First-principles data

Cu6TaNbS8(001) surface [No. 115], top layer half a layer of Cu, then 4 S, from the bulk band edges
functional: HSE06
electron affinity: 2.6 eV